LDA run on Sc4GeTe4 (C2/m), (110) slab, 15.1 Å film finished: ionization potential (IP) = 4.55 eV
r2SCAN run on manganese iron fluoride MnFe2F8 (I-42m), (101) slab, 13.0 Å film (remark: not the ground state) finished: ionization potential (IP) = 7.50 eV